At the r2SCAN level, grain-boundary diffusion of N along the (11-23)[1-100] symmetric tilt boundary of hcp Ru (remark: this method missed its lab check) shows a segregation energy, E_seg, with respect to the most stable bulk site in Ru (negative for attraction) of -1.54 eV.